Relaxed structures from a DFT study of H2 adsorbed on Al/Co-terminated CoAl(110) precovered with 7.7 Cl per nm²

They can include metastable forms and reference structures, such as a clean host or a free molecule. Learned potentials proposed many of the starting structures, and made any amorphous part.

A slab (Al32Cl7Co32H2), relaxed in rev-vdW-DF2 with the first 32 atoms held:
73
Lattice="9.8332 0 0 -3.2777 9.2708 0 0 0 25" pbc="T T F"
Al 0 0 6
Co 2.458 0 6
Al 4.917 0 6
Co 7.375 0 6
Co -0.819 2.318 6
Al 1.639 2.318 6
Co 4.097 2.318 6
Al 6.555 2.318 6
Al -1.639 4.635 6
Co 0.819 4.635 6
Al 3.278 4.635 6
Co 5.736 4.635 6
Co -2.458 6.953 6
Al 0 6.953 6
Co 2.458 6.953 6
Al 4.917 6.953 6
Co 0.819 1.159 8.007
Al 3.278 1.159 8.007
Co 5.736 1.159 8.007
Al 8.194 1.159 8.007
Al 0 3.477 8.007
Co 2.458 3.477 8.007
Al 4.917 3.477 8.007
Co 7.375 3.477 8.007
Co -0.819 5.794 8.007
Al 1.639 5.794 8.007
Co 4.097 5.794 8.007
Al 6.555 5.794 8.007
Al -1.639 8.112 8.007
Co 0.819 8.112 8.007
Al 3.278 8.112 8.007
Co 5.736 8.112 8.007
Co 7.354 0.016 10.039
Al 9.824 -0.001 9.99
Co -0.802 2.314 10.042
Al 1.634 2.316 9.98
Co 4.078 2.326 10.03
Al 6.557 2.32 10.011
Al -1.626 4.646 10.022
Co 0.807 4.644 10.039
Al 3.286 4.631 9.989
Co 5.759 4.625 10.04
Al 0 6.95 9.982
Co 2.469 6.939 10.005
Al 4.914 6.952 9.99
Co 7.365 6.962 10.007
Co -0.805 9.264 10.029
Al 1.628 9.266 10.005
Co 5.741 1.122 11.913
Co 0.755 1.198 11.868
Co 2.483 3.429 11.87
Co 7.347 3.518 11.927
Co 4.057 5.824 11.893
Co 0.782 8.061 11.913
Co 5.739 8.078 11.896
Co -0.818 5.898 11.951
Al 4.908 3.473 12.142
Al 1.687 5.755 12.096
Al 6.569 5.805 12.13
Al 3.247 8.106 12.111
Al -1.696 8.159 12.085
Al 3.268 1.143 12.173
Al 8.178 1.171 12.175
Al -0.017 3.505 12.194
Cl 0.25 6.809 13.819
Cl 1.492 0.429 13.946
Cl 4.928 5.171 13.947
Cl 4.865 1.499 14.011
Cl 8.103 2.95 14.022
Cl 1.676 3.838 13.969
Cl 4.794 8.607 13.958
H 7.138 7.06 15.839
H 7.515 6.412 15.889

A slab (Al32Cl7Co32H2), relaxed in rev-vdW-DF2 with the first 32 atoms held:
73
Lattice="9.8332 0 0 -3.2777 9.2708 0 0 0 25" pbc="T T F"
Al 0 0 6
Co 2.458 0 6
Al 4.917 0 6
Co 7.375 0 6
Co -0.819 2.318 6
Al 1.639 2.318 6
Co 4.097 2.318 6
Al 6.555 2.318 6
Al -1.639 4.635 6
Co 0.819 4.635 6
Al 3.278 4.635 6
Co 5.736 4.635 6
Co -2.458 6.953 6
Al 0 6.953 6
Co 2.458 6.953 6
Al 4.917 6.953 6
Co 0.819 1.159 8.007
Al 3.278 1.159 8.007
Co 5.736 1.159 8.007
Al 8.194 1.159 8.007
Al 0 3.477 8.007
Co 2.458 3.477 8.007
Al 4.917 3.477 8.007
Co 7.375 3.477 8.007
Co -0.819 5.794 8.007
Al 1.639 5.794 8.007
Co 4.097 5.794 8.007
Al 6.555 5.794 8.007
Al -1.639 8.112 8.007
Co 0.819 8.112 8.007
Al 3.278 8.112 8.007
Co 5.736 8.112 8.007
Al 4.918 0.002 10.012
Co 7.357 0.018 10.039
Co -0.808 2.311 10.007
Al 1.641 2.308 9.99
Co 4.088 2.333 10.042
Al 6.561 2.333 10.022
Co 0.808 4.647 10.029
Al 3.277 4.63 9.98
Co 5.748 4.627 10.039
Al 8.191 4.634 9.982
Al -0.001 6.942 10.005
Co 2.473 6.937 10.03
Al 4.91 6.96 9.989
Co 7.358 6.959 10.005
Co -0.798 9.256 10.039
Al 6.555 9.268 9.99
Co 5.785 1.146 11.927
Co 0.786 1.151 11.896
Co 2.517 3.428 11.868
Co -0.856 5.741 11.913
Co 4.044 5.801 11.87
Co 0.783 8.104 11.913
Co 5.778 8.083 11.893
Co 7.472 3.512 11.95
Al 8.2 1.175 12.13
Al 0.063 3.438 12.085
Al 6.502 5.826 12.096
Al -1.634 8.08 12.111
Al 3.277 8.102 12.141
Al 3.295 1.147 12.175
Al 4.949 3.469 12.194
Al 1.627 5.78 12.173
Cl 7.975 4.823 13.819
Cl 1.546 3.866 13.945
Cl 4.87 8.687 13.947
Cl 1.599 0.434 13.958
Cl 4.998 1.669 14.022
Cl 4.698 5.175 13.969
Cl 1.427 7.401 14.011
H -0.633 2.136 15.834
H 8.459 2.256 15.878

A slab (Al32Cl7Co32H2), relaxed in rev-vdW-DF2 with the first 32 atoms held:
73
Lattice="9.8332 0 0 -3.2777 9.2708 0 0 0 25" pbc="T T F"
Al 0 0 6
Co 2.458 0 6
Al 4.917 0 6
Co 7.375 0 6
Co -0.819 2.318 6
Al 1.639 2.318 6
Co 4.097 2.318 6
Al 6.555 2.318 6
Al -1.639 4.635 6
Co 0.819 4.635 6
Al 3.278 4.635 6
Co 5.736 4.635 6
Co -2.458 6.953 6
Al 0 6.953 6
Co 2.458 6.953 6
Al 4.917 6.953 6
Co 0.819 1.159 8.007
Al 3.278 1.159 8.007
Co 5.736 1.159 8.007
Al 8.194 1.159 8.007
Al 0 3.477 8.007
Co 2.458 3.477 8.007
Al 4.917 3.477 8.007
Co 7.375 3.477 8.007
Co -0.819 5.794 8.007
Al 1.639 5.794 8.007
Co 4.097 5.794 8.007
Al 6.555 5.794 8.007
Al -1.639 8.112 8.007
Co 0.819 8.112 8.007
Al 3.278 8.112 8.007
Co 5.736 8.112 8.007
Al 0.009 0.001 9.99
Al 4.927 0.005 10.005
Co 7.361 0.007 10.029
Co -0.809 2.309 10.007
Al 1.641 2.319 9.99
Co 4.086 2.332 10.005
Al 6.556 2.321 9.982
Co 0.797 4.646 10.04
Al 3.269 4.639 9.989
Co 5.748 4.627 10.039
Al 8.182 4.625 10.021
Co 2.478 6.945 10.03
Al -0.001 6.951 10.011
Al 4.921 6.955 9.98
Co 7.358 6.957 10.042
Co -0.798 9.255 10.039
Co 0.816 1.193 11.896
Co 5.774 1.211 11.913
Co 2.499 3.447 11.893
Co -0.791 5.753 11.926
Co 4.073 5.842 11.87
Co 0.815 8.149 11.913
Co 5.801 8.073 11.868
Co 7.374 3.373 11.951
Al 8.252 1.112 12.085
Al 3.309 1.165 12.111
Al -0.014 3.466 12.131
Al 4.869 3.516 12.096
Al 1.648 5.798 12.141
Al 6.573 5.766 12.194
Al -1.622 8.1 12.174
Al 3.287 8.128 12.173
Cl 6.308 2.46 13.819
Cl 1.627 4.101 13.947
Cl 5.063 8.841 13.945
Cl 1.762 0.665 13.958
Cl 4.88 5.432 13.969
Cl -1.547 6.32 14.022
Cl 1.691 7.774 14.011
H -0.542 2.208 15.837
H -0.972 2.821 15.915

A slab (Al32Cl7Co32H2), relaxed in rev-vdW-DF2 with the first 32 atoms held:
73
Lattice="9.8332 0 0 -3.2777 9.2708 0 0 0 25" pbc="T T F"
Al 0 0 6
Co 2.458 0 6
Al 4.917 0 6
Co 7.375 0 6
Co -0.819 2.318 6
Al 1.639 2.318 6
Co 4.097 2.318 6
Al 6.555 2.318 6
Al -1.639 4.635 6
Co 0.819 4.635 6
Al 3.278 4.635 6
Co 5.736 4.635 6
Co -2.458 6.953 6
Al 0 6.953 6
Co 2.458 6.953 6
Al 4.917 6.953 6
Co 0.819 1.159 8.007
Al 3.278 1.159 8.007
Co 5.736 1.159 8.007
Al 8.194 1.159 8.007
Al 0 3.477 8.007
Co 2.458 3.477 8.007
Al 4.917 3.477 8.007
Co 7.375 3.477 8.007
Co -0.819 5.794 8.007
Al 1.639 5.794 8.007
Co 4.097 5.794 8.007
Al 6.555 5.794 8.007
Al -1.639 8.112 8.007
Co 0.819 8.112 8.007
Al 3.278 8.112 8.007
Co 5.736 8.112 8.007
Co 7.354 0.015 10.039
Co -0.802 2.314 10.042
Al 1.634 2.316 9.98
Co 4.078 2.326 10.03
Al 6.557 2.32 10.012
Al -1.626 4.646 10.022
Co 0.807 4.643 10.039
Al 3.286 4.631 9.989
Co 5.759 4.625 10.039
Al 0 6.95 9.982
Co 2.469 6.939 10.005
Al 4.914 6.951 9.99
Co 7.365 6.962 10.007
Co -0.805 9.264 10.029
Al 1.628 9.266 10.005
Al 6.546 9.27 9.99
Co 5.74 1.122 11.913
Co 0.755 1.197 11.869
Co 2.482 3.428 11.87
Co 7.347 3.518 11.927
Co 4.056 5.824 11.893
Co 0.781 8.061 11.912
Co 5.739 8.078 11.896
Co -0.819 5.898 11.951
Al 4.908 3.473 12.14
Al 1.687 5.755 12.095
Al 6.569 5.804 12.13
Al 3.247 8.106 12.111
Al -1.697 8.158 12.085
Al 3.267 1.143 12.173
Al 8.177 1.171 12.175
Al -0.018 3.505 12.193
Cl 0.254 6.808 13.818
Cl 1.488 0.424 13.947
Cl 4.925 5.166 13.947
Cl 4.861 1.49 14.011
Cl 8.098 2.944 14.022
Cl 1.671 3.831 13.969
Cl 4.791 8.601 13.959
H 7.518 6.351 15.869
H 7.179 7.022 15.851

A slab (Al32Cl7Co32H2), relaxed in rev-vdW-DF2 with the first 32 atoms held:
73
Lattice="9.8332 0 0 -3.2777 9.2708 0 0 0 25" pbc="T T F"
Al 0 0 6
Co 2.458 0 6
Al 4.917 0 6
Co 7.375 0 6
Co -0.819 2.318 6
Al 1.639 2.318 6
Co 4.097 2.318 6
Al 6.555 2.318 6
Al -1.639 4.635 6
Co 0.819 4.635 6
Al 3.278 4.635 6
Co 5.736 4.635 6
Co -2.458 6.953 6
Al 0 6.953 6
Co 2.458 6.953 6
Al 4.917 6.953 6
Co 0.819 1.159 8.007
Al 3.278 1.159 8.007
Co 5.736 1.159 8.007
Al 8.194 1.159 8.007
Al 0 3.477 8.007
Co 2.458 3.477 8.007
Al 4.917 3.477 8.007
Co 7.375 3.477 8.007
Co -0.819 5.794 8.007
Al 1.639 5.794 8.007
Co 4.097 5.794 8.007
Al 6.555 5.794 8.007
Al -1.639 8.112 8.007
Co 0.819 8.112 8.007
Al 3.278 8.112 8.007
Co 5.736 8.112 8.007
Co 7.354 0.015 10.039
Co -0.802 2.314 10.042
Al 1.634 2.316 9.98
Co 4.078 2.326 10.03
Al 6.557 2.32 10.011
Al -1.626 4.646 10.021
Co 0.807 4.643 10.039
Al 3.286 4.631 9.989
Co 5.759 4.625 10.04
Al 0 6.95 9.982
Co 2.469 6.939 10.005
Al 4.914 6.951 9.99
Co 7.365 6.962 10.007
Co -0.805 9.264 10.029
Al 1.628 9.266 10.005
Al 6.546 9.27 9.99
Co 5.741 1.122 11.913
Co 0.755 1.198 11.868
Co 2.483 3.428 11.87
Co 7.347 3.518 11.926
Co 4.057 5.824 11.894
Co 0.782 8.06 11.913
Co 5.74 8.078 11.896
Co -0.818 5.898 11.951
Al 4.908 3.473 12.142
Al 1.687 5.754 12.096
Al 6.569 5.805 12.131
Al 3.247 8.106 12.111
Al -1.696 8.159 12.085
Al 3.268 1.143 12.173
Al 8.178 1.171 12.174
Al -0.017 3.505 12.194
Cl 0.248 6.811 13.819
Cl 1.493 0.431 13.945
Cl 4.93 5.172 13.947
Cl 4.865 1.498 14.011
Cl 8.104 2.951 14.022
Cl 1.677 3.84 13.969
Cl 4.794 8.607 13.958
H 7.509 6.45 15.899
H 7.141 7.104 15.851

A slab (Al32Cl7Co32H2), relaxed in rev-vdW-DF2 with the first 32 atoms held:
73
Lattice="9.8332 0 0 -3.2777 9.2708 0 0 0 25" pbc="T T F"
Al 0 0 6
Co 2.458 0 6
Al 4.917 0 6
Co 7.375 0 6
Co -0.819 2.318 6
Al 1.639 2.318 6
Co 4.097 2.318 6
Al 6.555 2.318 6
Al -1.639 4.635 6
Co 0.819 4.635 6
Al 3.278 4.635 6
Co 5.736 4.635 6
Co -2.458 6.953 6
Al 0 6.953 6
Co 2.458 6.953 6
Al 4.917 6.953 6
Co 0.819 1.159 8.007
Al 3.278 1.159 8.007
Co 5.736 1.159 8.007
Al 8.194 1.159 8.007
Al 0 3.477 8.007
Co 2.458 3.477 8.007
Al 4.917 3.477 8.007
Co 7.375 3.477 8.007
Co -0.819 5.794 8.007
Al 1.639 5.794 8.007
Co 4.097 5.794 8.007
Al 6.555 5.794 8.007
Al -1.639 8.112 8.007
Co 0.819 8.112 8.007
Al 3.278 8.112 8.007
Co 5.736 8.112 8.007
Co 7.354 0.016 10.039
Co -0.802 2.313 10.042
Al 1.634 2.316 9.981
Co 4.077 2.326 10.03
Al 6.557 2.32 10.012
Al -1.626 4.646 10.022
Co 0.807 4.643 10.039
Al 3.286 4.631 9.989
Co 5.759 4.625 10.039
Al 0 6.95 9.982
Co 2.47 6.939 10.005
Al 4.914 6.951 9.99
Co 7.365 6.962 10.007
Co -0.805 9.264 10.03
Al 1.628 9.267 10.004
Al 6.546 9.27 9.991
Co 5.739 1.122 11.913
Co 0.754 1.196 11.869
Co 2.481 3.428 11.871
Co 7.346 3.518 11.927
Co 4.056 5.823 11.893
Co 0.781 8.062 11.912
Co 5.738 8.077 11.897
Co -0.819 5.898 11.951
Al 4.907 3.473 12.139
Al 1.687 5.755 12.093
Al 6.569 5.804 12.129
Al 3.247 8.106 12.111
Al -1.696 8.158 12.086
Al 3.267 1.143 12.174
Al 8.177 1.17 12.176
Al -0.018 3.505 12.193
Cl 0.26 6.805 13.817
Cl 1.484 0.419 13.947
Cl 4.92 5.16 13.946
Cl 4.857 1.478 14.012
Cl 8.092 2.936 14.022
Cl 1.666 3.824 13.969
Cl 4.789 8.594 13.96
H 7.142 7.003 15.833
H 7.545 6.37 15.873
